r²SCAN+rVV10 gives the reaction AlEt3 → AlEt2* + Et* (AlEt3 = triethylaluminium) at a full inhibitor layer of aniline (bound by aniline → C6H6N* + ½ H2; 2.6 per nm²), less one molecule per cell, on bare Mo(110) (1.54 nm² cell) (remark: an unconfirmed saddle) a Bader charge of the reacting Mo atom at the transition state of 0.23 e, a Bader charge of the reacting Al atom at the transition state of 1.61 e and a Bader charge of the reacting C atom at the transition state of -0.41 e.
r²SCAN+rVV10 gives the reaction O-MoCl4* + H2O → O-MoCl3(OH)* + HCl (co-reactant's ligand exchange; following O-H* + MoCl5 → O-MoCl4* + HCl; the grafted Mo is bonded to one O of the surface) on α-cristobalite SiO2(101) with 4.9 single Si-OH groups per nm² (1.63 nm² cell) a Bader charge of the reacting Mo atom at the transition state of 2.33 e and a Bader charge of the reacting Cl atom at the transition state of -0.51 e.
r²SCAN+rVV10 predicts that the reaction MoCl5 → MoCl4* + Cl* at a full inhibitor layer of N,N-dimethylaniline (bound by PhNMe2 → C8H10N* + ½ H2; 2.0 per nm²), less one molecule per cell, on clean (110) surface of tungsten (1.48 nm² cell) has a Bader charge of the reacting Mo atom at the transition state of 1.16 e and a Bader charge of the reacting Cl atom at the transition state of -0.64 e.
r²SCAN+rVV10 predicts that the reaction MoO2Cl2 → MoO2Cl* + Cl* at a full inhibitor layer of ethanol (bound by EtOH → C2H5O* + ½ H2; 4.2 per nm²) on bare Pt(111) (1.67 nm² cell) (remark: the inhibitors move aside, over an unknown barrier; the reference layer relaxed to a lower form) has a Bader charge of the reacting Mo atom at the transition state of 2.19 e and a Bader charge of the reacting Cl atom at the transition state of -0.46 e.